Computed values

We ran HSE06 hybrid DFT on Cs2BeO2 (space group C2/m) and found that its calculated lowest direct bandgap is 3.837 eV.

When the (100) surface of BZrN2Cl (space group I-4m2) (7.8 Å film) is calculated with HSE06@PBE, the calculated lowest direct bandgap is 3.977 eV.

We ran r2SCAN meta-GGA on Li2SiO3(110) surface (space group Cmc2_1) (d_slab = 4.7 Å) and found that its calculated lowest direct bandgap is 4.506 eV.

When SrB2C2(101) surface (space group I4/mcm) (d_slab = 8.9 Å) is calculated with GAM, the calculated lowest direct bandgap is 0.520 eV.

When CaPtH4(100) surface (space group Immm) (d_slab = 5.8 Å) is calculated with HSE06 hybrid DFT, the calculated lowest direct bandgap is 2.361 eV.

When RbAgO2(100) surface (space group C2/c) (d_slab = 13.1 Å) is calculated with HISS, the calculated lowest direct bandgap is 3.462 eV.

When the (100) surface of Li2CdSiS4 (space group I-4) (5.6 Å film) is calculated with HISS, the calculated lowest direct bandgap is 4.230 eV. Experiment gives bulk Li2CdSiS4 (orthorhombic, Pmn21) a band gap of 3.76 eV.

We ran HISS on marcasite-type OsTe2 and found that its calculated lowest direct bandgap is 1.828 eV.

We ran HSE06 hybrid DFT on GaVO4(001) surface (space group C2/m) (d_slab = 12.4 Å) and found that its calculated lowest direct bandgap is 3.737 eV.

We ran GW (G0W0 from PBEsol) on CoSI (space group C2/m) and found that its calculated lowest direct bandgap is 0.742 eV.

We ran sX-LDA on RbAuSeS2 (space group C2/c) and found that its calculated lowest direct bandgap is 2.193 eV.

When an isolated sheet of ScBr3 (space group R-3) (layer count 2) is calculated with HSE06+D3, the calculated lowest direct bandgap is 4.520 eV. When bulk ScBr3 (R-3) is measured, the optical gap is 3.5 eV (p to d band edge, approximate, optical absorption).